First-principles data

## Mg2Rh3Si (Cmmm), (010) surface, 12.7 Å film
r2SCAN+SOC results
mean density of states in a window of roughly ±0.2 eV centred on EF: 0.329 states/eV per atom